{"formula": "Rh2NiGe", "sg": "Fm-3m", "case": "neutral antisite Ge on the Rh sublattice, calculated in a cell of 32 atoms", "xc": "r2SCAN+rVV10", "density of states within about 0.4 eV of the Fermi level [states/eV per atom]": 0.792, "spin polarisation near the Fermi level [%]": -47.76, "net spin moment of the cell [μB]": 7.773, "largest spin moment on one atom [μB]": 0.730}
{"formula": "Zr2VPt", "sg": "P4/mmm", "xc": "r2SCAN+rVV10", "density of states within about 0.4 eV of the Fermi level [states/eV per atom]": 1.007}